DFT results

amorphous InGaZnO4, Zn atom (bonded to 4 O; 3.33 Å from the defect) at an O vacancy (charge 0; the missing O was bonded to 2 In, 1 Ga and 1 Zn; nearest metals Ga at 1.4 Å, In at 2.0 Å, Zn at 2.5 Å, In at 2.7 Å and Zn at 3.2 Å) | LAK on r²SCAN geometries (remark: such values missed their lab check; a learned potential made the glass) | quadrupole coupling C_Q of ⁶⁷Zn 20.0 MHz